First-principles data

4H-SiC (P63mc), substitutional Cl on the C site next to interstitial N, 4H polytype, charge -1, spin 1/2, on the hexagonal site of C, about Cs symmetry, nucleus: C with 4 Si at 1.88 to 1.89 Å, 3.54 Å from the atom with the most spin, mean of 2 alike; r2SCAN on HSE06 geometries; N↑ − N↓ in the atom's Voronoi cell 0.005 electrons
zinc-blende GaAs (F-43m), Ga-on-As antisite defect next to a Ga-on-As antisite defect, charge -1, spin 1/2, about C1 symmetry, nucleus: Ga with 4 Ga at 2.37 to 2.53 Å, part of the defect, 3.59 Å from the atom with the most spin; PBEsol on HSE06 geometries (remark: sensitive to the k-mesh); N↑ − N↓ in the atom's Voronoi cell 0.021 electrons
monoclinic ZrO2 (P21/c), Ru on Zr's site, charge -1, spin 1/2, about C1 symmetry, nucleus: Ru with 6 O at 1.99 to 2.23 Å, part of the defect and with the most spin; PBEsol on HSE06 geometries; N↑ − N↓ in the atom's Voronoi cell 0.807 electrons
cubic Y2O3 (Ia-3), Y vacancy next to interstitial H, charge -1, spin 1/2, on the Y site with 6 O at a mean 2.28 Å, about C1 symmetry, nucleus: Y with 6 O at 2.19 to 2.31 Å, 2.29 Å from the atom with the most spin; PBEsol on HSE06 geometries (remark: this charge is never the stable one); N↑ − N↓ in the atom's Voronoi cell -0.011 electrons
HfZrO4 (Pc), N on O's site next to Y on Zr's site, polar orthorhombic phase, Hf and Zr in alternate (001) planes, charge +1, spin 1/2, on the O site with 2 Hf and 1 Zr at a mean 2.11 Å, about C1 symmetry, nucleus: Hf with 6 O at 2.07 to 2.29 Å and 1 N at 2.23 Å, 2.23 Å from the atom with the most spin; r2SCAN on HSE06 geometries; N↑ − N↓ in the atom's Voronoi cell 0.013 electrons
monoclinic HfO2 (P21/c), substitutional W on the Hf site next to an O vacancy, charge +1, spin 1/2, on the O site with 4 Hf at a mean 2.20 Å, about C1 symmetry, nucleus: Hf with 7 O at 2.04 to 2.23 Å, 3.38 Å from the atom with the most spin; PBEsol on HSE06 geometries; N↑ − N↓ in the atom's Voronoi cell 0.011 electrons
cubic BN (F-43m), substitutional Co on the B site, charge 0, spin 1, about Cs symmetry, nucleus: N with 3 B at 1.51 to 1.55 Å and 1 Co at 1.77 Å, 1.77 Å from the atom with the most spin; r2SCAN on HSE06 geometries; N↑ − N↓ in the atom's Voronoi cell 0.043 electrons
diamond cubic Si, Bi-vacancy complex, charge -1, spin 1, about C3v symmetry, nucleus: Si with 3 Si at 2.34 Å and 1 Bi at 2.71 Å, 4.51 Å from the atom with the most spin, mean of 3 alike; PBEsol on HSE06 geometries; N↑ − N↓ in the atom's Voronoi cell 0.045 electrons